Calculated properties

1. rhombohedral F6 Hg1 Pd1 (R3̄, rhombohedral): B3LYP+SOC calculated bandgap energy 3.80 eV
2. tetragonal ordered Pd₄Te₀.₅S₀.₅ (P4̄, tetragonal), (001)-plane biaxial strain: -2.4%, cell clamped out of plane: HSE12s calculated bandgap energy 0.00 eV